| compound | case | theory | remark | result |
|---|---|---|---|---|
| N on O's site in amorphous In-Ga oxide (In:Ga = 1:2) | at an O site originally bonded to Ga at 1.79 Å, Ga at 1.83 Å, Fermi level at the conduction band minimum, against ½N2 and ½O2 | DD-PBE0 | a learned potential made the glass; not checked against measurements, and a related check on crystals missed; one site in one model | E^f (q = +1) 5.82 eV; E^f (q = -1) 3.19 eV |
| ClF3 adsorbed on bare Ru(0001) | coverage 0.99 per nm², reacted: split into Cl (on Ru) and 3 × F (on Ru), 3 Cl-F bonds opened | r2SCAN+rVV10 in VASP | this method missed its lab check | reactive chemisorption energy, gas-phase reference (negative = exothermic) -10.52 eV |
| gaseous ReI3 | name: rhenium triiodide | ωB97X-D3(BJ) | - | minimum center–ligand bond length r(Re–I) 2.543 Å; longest center-to-ligand Re–I distance 2.553 Å; narrowest I–Re–I angle 98 °; widest angle at rhenium between two Re–I bonds 131 ° |
| pristine (100) surface of TiN | reaction RuO4 → RuO3* + O* at a full inhibitor layer of N,N-dimethylaniline (bound by PhNMe2 → C8H10N* + ½ H2; 2.2 per nm²), 1.78 nm² periodic slab model | r2SCAN+rVV10 | not checked against measurements; an unconfirmed saddle; its electronic state is in doubt | transition-state energy relative to the separated reactants -5.62 eV; shift of the transition-state energy by the inhibitor, inhibited less uninhibited surface, each at its best site 1.36 eV |
| gaseous MoI4 | name: molybdenum tetraiodide | ωB97M-V//ωB97X-D3(BJ) | - | positive-ion energy change on relaxing from the neutral's geometry -0.01 eV; energy change of the anion on relaxation from the neutral geometry -0.69 eV |
| tBuNH2 adsorbed on bare W(110) | adsorbed as the whole molecule, 0.88 per square nanometre | rev-vdW-DF2 | the same calculation in r2SCAN+rVV10 missed its lab check | binding energy to the surface (negative if bound) -1.41 eV |
| 180° domain wall on the (010) plane of Pca2_1 HfO2 | with the tetragonal pattern reversed and the polar layers in register, which is locally Pbca, strained across the polar axis by 0% along a and +1.5% along b | r2SCAN+rVV10 | - | avg. Hf bond length, mid-domain 2.150 Å; mean Hf bond length at the domain wall 2.148 Å; Hf mean bond length (moving domain wall, transition state) 2.139 Å |
| gaseous AlH2(NH2) | name: amidodihydridoaluminium | PBE0-D3(BJ)//ωB97X-D3(BJ) | not checked against measurements; the ion is at best metastable | adiabatic EA -0.05 eV; anion VDE 0.57 eV |
| gaseous TiCl2(NH2)2⁻ | doublet, anion of: diamidodichlorotitanium | ωB97X-D3(BJ) | - | ZPVE 1.386 eV |
| dissociation of adsorbed Al(C2H5)3Br into Al(C2H5)3* and Br* on Al-terminated Al3Ta(110) | - | rev-vdW-DF2 | this method missed its lab check; the barrier may be too low, as DFT didn't follow the whole path | energy barrier for the surface reaction from the adsorbed initial state 0.39 eV |
| missing O atom at the 180° domain boundary on (10-10) in wurtzite-phase ZnO | IDB* zigzag inversion boundary, net charge +2 on the defect, defect density on the wall 1 per 101 Å², wall moving as a whole flat front | PBEsol on r2SCAN+rVV10 geometries | not checked against measurements; uncorrected for its images' field, which can attract the wall | activation energy for the domain wall to step through the defect (easier direction) 0.836 eV; ΔE‡ of the domain-wall step through the defect, harder direction 1.295 eV; overall energy barrier for the domain wall to pass the defect, easier direction 1.719 eV; highest overall energy barrier for domain-wall motion past the defect in the harder direction 1.803 eV |
| gaseous TiF3Cl | name: chlorotrifluorotitanium | CCSD(T)//ωB97X-D3(BJ) | not checked against measurements | adiabatic ionization potential 12.10 eV; EA_vert 1.20 eV; adiabatic EA 2.05 eV |